Within r2SCAN+rVV10, a surface O atom (bonded to H and 2 Al; level with the adsorbate-free surface's top heavy atom) beside reacted EtSH (split into C2H5S (on Al) and H (on O)) on clean amorphous Al2O3 surface (coverage 0.90 × 10¹⁴ cm⁻²) (remark: one small patch, and a learned potential made the glass; other products may be lower) is found to have a bond length O-H of 0.96 Å, a shortest bond length O-Al of 1.84 Å and a longest bond length O-Al of 1.89 Å.